DFT results

Crystal; Symmetry; Case; Functional; Result
Ca2InSbO6; #12; -; GGA-PBEsol; "polycrystalline transverse sound velocity 3.414 km/s; elastic Debye temperature θ_D 488.4 K"
ScAl2CNO; #166; under uniaxial strain of -1.5% in the [11-20] direction; SevenNet-l3i5+D3(BJ) (machine-learned potential); volume per atom 10.9 Å³ per atom